r2SCAN meta-GGA run on MgHg3Ge2Se8 [C2], +1.6% biaxial strain in the (001) plane finished: electron band mass = 0.11 mₑ
DFT (PBE) run on Ba3ZrNb2O9 [P-3m1] finished: crystallographic density Dx = 6.427 g/cm^3, mean nearest-neighbor separation = 2.234 Å, unit-cell edge length a = 5.877 Å, c-axis lattice parameter = 7.195 Å, ⟨dNN⟩ (Nb site, 6-fold coordination) = 2.055 Å
GFN1-xTB (tight binding) run on NaAg4Br5 [C2/m], +1.6% biaxial strain in the (001) plane (remark: doubtful) finished: hole eff. mass (directional harmonic avg.) = 1.033 mₑ
AM05 run on ZnI2O6 [P21], -0.75% biaxial strain in the (001) plane (remark: doubtful: it relaxed to a cell whose proportions differ from the given one's by over 8%) finished: strain energy Es = 0.438 meV/atom, mean in-plane stress (negative in compression) = -0.582 GPa